Calculated properties

- Ce2NiGa10 in I4/mmm: r²SCAN log-log slope of magnetic moment versus volume 0.33, inverse volume compressibility 80.6 GPa
- triclinic vanadium rhenium selenide (VRe2Se4) in #1: r²SCAN convex hull distance ΔE_hull 53 meV/atom, atomisation energy per atom 4.86 eV per atom, density 8.27 g/cm³, SOC-corrected formation energy -0.571 eV per atom
- YCu2Sb2O4Se2 in I4/mmm: r2SCAN+rVV10 R at λ = 450 nm 25 %, R at λ = 550 nm 28 %, R at λ = 633 nm 27 %, R at λ = 650 nm 27 %
- rhombohedral Pr3Mn2Sb3O14 in #166: r2SCAN+U (remark: 4f levels left out; 4f moments left out) slope of E_g versus pressure 5.4 meV/GPa, calculated band gap volume deformation potential -0.90 eV, calculated change in the smallest direct energy gap per unit volumetric strain -0.90 eV, log-log slope of magnetic moment versus volume 0.03, inverse volume compressibility 168 GPa